First-principles data

| compound | case | method | remark | result |
|---|---|---|---|---|
| elementary step HfI4* → HfI3* + I* on the Si-terminated (210) surface of HfSi (cell with b < c < a) | - | rev-vdW-DF2 | - | TS Hf···I distance (bond cleavage) 3.47 angstrom; ν‡ (magnitude of the imaginary frequency, fixed slab) 20 cm⁻¹; transition-state net Bader charge of the adsorbate -0.61 e; zero-point vibrational energy correction to the forward reaction barrier 0.00 eV |
| Pt(111)-(2×2)-O (θ = 1/4, fcc sites) | C atom (in C10H9Ru; bonded to 2 C and Ru, and to Pt of the surface) of the adsorbed product of the step RuCp2 → C10H9Ru* + H* (RuCp2 dissociates at a C-H bond of a ring), coverage 0.94 per nm² | r²SCAN on r²SCAN+rVV10 geometries | the program warned about the relaxation's electronic state; the product may have lower forms | Q_Bader of C (ground state) -0.11 e; q_Bader(C) with the core hole (hole charge included) -1.01 e; increase in the adsorbate's Bader electron population with the core hole (an overestimate of the charge transfer) 0.98 |
| ZnF2(110) | ligand transfer F* + NbCl5 → Cl* + NbFCl4, which hands Cl to a top Zn atom (originally bonded to 5 F), 1.65 nm² cell | ωB97M-V//r²SCAN+rVV10 | not checked against measurements; the product has a lower form | overall reaction energy, separated reactants to separated products -0.04 eV; desorption energy (E_des) of the gas-phase product 1.82 eV |
| gas-phase oxygen transfer IrCp + N2O → IrOCp + N2 | - | ωB97M-V//ωB97X-D3(BJ) | this method missed its lab check on transition metals' reaction enthalpies; strong spin-orbit coupling is left out | enthalpy of reaction at 298 K -475.3 kJ mol⁻¹; reaction Gibbs energy ΔrG at 100 °C and 1 bar -460.5 kJ mol⁻¹; reaction Gibbs energy ΔrG at 200 °C and 1 bar -456.7 kJ mol⁻¹; reaction Gibbs energy ΔrG at 300 °C and 1 bar -453.0 kJ mol⁻¹; reaction Gibbs energy ΔrG at 400 °C and 1 bar -449.2 kJ mol⁻¹ |